Within r²SCAN+U, Nb2Pd3Ni3Li4O16 [C2/m, No. 12] is found to have a V/N of 11 Å³/atom. PbPo [Fm-3m, No. 225] was studied in the RPA on formation and cohesion (on r²SCAN's orbitals), where its RPA formation energy equals -0.33 eV/atom and its RPA atomization energy per atom equals 2.96 eV/atom. Within r²SCAN, Mn2Rh3O8H [R-3m] is found to have a ΔE_f of -1.3 eV/atom. Ni8Sn [I4/mmm] was studied in PBEsol, where its largest atom-resolved magnetic moment equals 0.40 Bohr magnetons, its magnetization equals 0.29 T, its absolute spin polarisation at the Fermi level equals 60 % and its E(lowest non-FM order) − E(FM) equals 6 meV per magnetic atom. Within r²SCAN+rVV10, Zn2IrSb [Cmcm, No. 63] is found to have a calculated density of 10.51 g/cm3, an energy relative to competing phases of 199 meV atom⁻¹, a crystal binding energy relative to isolated atoms of 3.56 eV/atom and a density of states at the Fermi level of 0.33 per eV per atom. SiNBr [Pbca, No. 61] was studied in rev-vdW-DF2, where its ΔE_f equals -1.0 eV/atom. Zn4As2Se [P3m1, No. 156] was studied in r²SCAN+rVV10, where its V/N equals 21 Å³/atom. Tc2MnCaO6 [P42/nmc, No. 137] was studied in r²SCAN+U, where its incompressibility equals 204 GPa. Ta2MoFe6 [P63/mmc] was studied in r²SCAN, where its V/N equals 13 Å³/atom. MnCr2As2 [P4/nmm, No. 129] was studied in r²SCAN+rVV10, where its ΔE_f equals -0.3 eV/atom. AlPO4 [P42/mmc, No. 131] was studied in r²SCAN, where its calculated density equals 1.93 g/cm3, its energy relative to competing phases equals 318 meV atom⁻¹ and its crystal binding energy relative to isolated atoms equals 5.60 eV/atom. Experiment gives AlPO4 (phase not stated) a density of 2.6 g/cm³ (298 K). VRu2O4F2 [P42/mnm, No. 136] was studied in r²SCAN+U, where its largest atom-resolved magnetic moment equals 1.45 Bohr magnetons, its magnetization equals 0.12 T, its absolute spin polarisation at the Fermi level equals 2 % and its E(lowest non-FM order) − E(FM) equals -65 meV per magnetic atom. Fe2CaO4 [P21, No. 4] was studied in HSE06, where its V/N equals 14 Å³/atom. CaBaS2 [C2/m, No. 12] was studied in r²SCAN, where its V/N equals 28 Å³/atom. a (02-21)-oriented Co3Mn2Ge surface [R-3m, No. 166] was studied in r²SCAN, where its surface energy γ equals 1.9 J/m2. Within r²SCAN+rVV10, Zn4Be3Se7 [R3] is found to have a V/N of 20 Å³/atom. CuCaNaCl4 [P4122, No. 91] was studied in r²SCAN, where its V/N equals 24 Å³/atom. Within HSE06, BaZrB2O6 [R-3, No. 148] is found to have a calculated energy band gap of 6.1 eV. AlIn3Be4B4S16 [P-4, No. 81] was studied in r²SCAN, where its calculated density equals 3.26 g/cm3, its energy relative to competing phases equals 65 meV atom⁻¹ and its crystal binding energy relative to isolated atoms equals 4.28 eV/atom. Zn2Cu2O3 [Pca21, No. 29] was studied in r²SCAN, where its V/N equals 12 Å³/atom. Zr6Si [Cmme, No. 67] was studied in r²SCAN, where its calculated density equals 6.26 g/cm3, its energy relative to competing phases equals 71 meV atom⁻¹, its crystal binding energy relative to isolated atoms equals 5.83 eV/atom and its density of states at the Fermi level equals 0.60 per eV per atom. WNF [Imma, No. 74] (non-spin-polarized) was studied in r²SCAN, where its ΔE_f equals -1.0 eV/atom. Mn3MgO4 [P-43m, No. 215] was studied in r²SCAN, where its G equals 32 GPa and its E equals 87 GPa. Cu3YO6 [C2/m, No. 12] was studied in r²SCAN, where its calculated energy band gap equals 0.8 eV.